{"compound": "Ta₇InO₁₉", "space_group": "P6̄c2, No. 188", "system": "point defect Coᵢ", "method": "the study of a defect (r2SCAN, against HSE06's band edges)", "energy of formation of the defect with the Fermi energy at the gap centre, in the growth limit that favours it [eV]": -1.11, "formation energy of the interstitial with the Fermi level at midgap, referenced to the pure element [eV]": -1.11}
{"compound": "Al₂Sr₂O₅", "space_group": "Ima2, No. 46", "system": "point defect Fᵢ", "method": "the study of a defect (r2SCAN, against HSE06's band edges, with one trapped carrier's self-interaction removed)", "energy of formation of the defect with the Fermi energy at the gap centre, in the growth limit that favours it [eV]": -0.21, "fluorine interstitial defect formation energy relative to the pure element, with the Fermi level at midgap [eV]": -4.29}